At the DFT-r2SCAN level, Ba7LaIn4Ta4O24 (P-42m, No. 111) shows an enthalpy of formation of -2.94 eV/atom.

At the r2SCAN+rVV10 level, KBi2 (Fd-3m, No. 227) shows an enthalpy of formation of -0.36 eV/atom.

According to DFT-r2SCAN, MnFe3Co4 (R-3m, No. 166) has an enthalpy of formation of 0.06 eV/atom.

At the r2SCAN+rVV10 level, KLaCu2Sb2S6 (Pmn21, No. 31) shows an enthalpy of formation of -0.97 eV/atom.

According to DFT-PBEsol, AcNbO4 (P2/c, No. 13) has an enthalpy of formation of -3.18 eV/atom.

According to DFT-r2SCAN, CeIn7(BO3)8 (R-3) has an enthalpy of formation of -2.40 eV/atom.

At the DFT-r2SCAN level, PdAlF7 (C2221) shows an enthalpy of formation of -2.41 eV/atom.

At the DFT-r2SCAN level, Ba2Cu2HfS5 (C2/m) shows an enthalpy of formation of -1.66 eV/atom.